First-principles data

With optB88-vdW, we obtain for a N substitutional on O (3-fold site) in monoclinic BaBiO₃ [C2/m] (doped with 16.7% nitrogen) a density of states within about 0.4 eV of the Fermi level of 0.160 states/eV per atom.
Calculations on a Ga substitutional on Sn (site 1 of 2) in AgCu₅Sn₂ [Pmm2] (doped with 12.5% gallium) with DFT-PBE yield a density of states within about 0.4 eV of the Fermi level of 0.274 states/eV per atom.
Calculations on a Mn substitutional on Mo in MoCu₂Rh [P6̄m2] (doped with 25% manganese) with DFT-PBEsol yield a density of states within about 0.4 eV of the Fermi level of 0.871 states/eV per atom.
With DFT-PBE, we obtain for Pt₂Co₂Ga₃Al₃ [Pm] a density of states within about 0.4 eV of the Fermi level of 0.492 states/eV per atom.
With DFT-PBE, we obtain for a neutral native Co interstitial in RuCoNi₂Si₈ [P4/mmm] (24-atom simulation cell) a density of states within about 0.4 eV of the Fermi level of 0.305 states/eV per atom.
With DFT-PBE, we obtain for a Ga substitutional on Al (11-fold site) in Pt₂Al₃ [P3̄m1] (1 of 18 replaced) a density of states within about 0.4 eV of the Fermi level of 0.192 states/eV per atom.
Calculations on Pb substituting for Al (next to 6 Al, 1 Cu and 4 Pt) in PtCuAl3 [P-3m1] (1 in 18) with DFT-PBE yield a density of states within about 0.4 eV of the Fermi level of 0.233 states/eV per atom.
Calculations on the neutral Sb vacancy in SbTe₂I [Pmma] (32-atom simulation cell) with r2SCAN+D3(BJ) yield a density of states within about 0.4 eV of the Fermi level of 0.407 states/eV per atom.
With DFT-PBEsol, we obtain for an Au substitutional on Ni (site 2 of 3) in Ni₃Al₅ [P4/mmm] (doped with 16.7% gold) a density of states within about 0.4 eV of the Fermi level of 0.382 states/eV per atom.
With DFT-r2SCAN, we obtain for a Nb substitutional on Ti (14-fold site) in Ti₂GeSi₃ [P2/c] (doped with 8.33% niobium) a density of states within about 0.4 eV of the Fermi level of 0.318 states/eV per atom.
Calculations on TiGeSi [P2] with DFT (LDA) yield a density of states within about 0.4 eV of the Fermi level of 0.381 states/eV per atom.
With rSCAN, we obtain for CoCdSb2S2 [Pm] a density of states within about 0.4 eV of the Fermi level of 0.248 states/eV per atom.
Calculations on a Cd substitutional on Al (next to 9 Al and 3 Cu) in CuAl₃ [P3̄m1] (1 of 27 replaced) with DFT-PBEsol yield a density of states within about 0.4 eV of the Fermi level of 0.330 states/eV per atom.
Calculations on a Ni substitutional on Rh in Li₄RhH₄ [I4/m] (1 of 4 replaced) with DFT-PBE yield a density of states within about 0.4 eV of the Fermi level of 0.142 states/eV per atom.
With DFT-r2SCAN, we obtain for TiMo₃C₂N₂ [P3̄m1] a density of states within about 0.4 eV of the Fermi level of 0.359 states/eV per atom.
Calculations on a neutral Nb-on-Ta antisite in TaNbC2 [Pmma] (32-atom cell) with DFT-PBEsol yield a density of states within about 0.4 eV of the Fermi level of 0.417 states/eV per atom.
Calculations on GaAl5N5P [P3m1] with DFT-r2SCAN yield a density of states within about 0.4 eV of the Fermi level of 0.072 states/eV per atom.
With DFT (LDA), we obtain for ZrVN₂ [P3̄m1] (with -4.5% equibiaxial strain parallel to (0001) in the ordered crystal's frame) a density of states within about 0.4 eV of the Fermi level of 0.532 states/eV per atom.
Calculations on a W substitutional on Ta in TaNb₄N₅ [P6̄m2] (1 of 4 replaced) with optB88-vdW yield a density of states within about 0.4 eV of the Fermi level of 0.099 states/eV per atom.
Calculations on a N substitutional on C (site 1 of 4) in ZrTa₇C₈ [P2/m] (doped with 12.5% nitrogen) with WC yield a density of states within about 0.4 eV of the Fermi level of 0.305 states/eV per atom.
With RPBE, we obtain for a Pd substitutional on Ni in C15 HfNi₂ [Fd3̄m] (1 of 16 replaced) a density of states within about 0.4 eV of the Fermi level of 0.771 states/eV per atom.
Calculations on the neutral Ta vacancy in TaWSSe₃ [P3m1] (24-atom simulation cell) with DFT-r2SCAN yield a density of states within about 0.4 eV of the Fermi level of 0.281 states/eV per atom.
Calculations on WCrN₂ [R3] with optB86b-vdW yield a density of states within about 0.4 eV of the Fermi level of 0.675 states/eV per atom.
Calculations on a neutral N vacancy (site 2 of 2) in Ta6CN2 [P312] (27-atom cell) with DFT (LDA) yield a density of states within about 0.4 eV of the Fermi level of 0.381 states/eV per atom.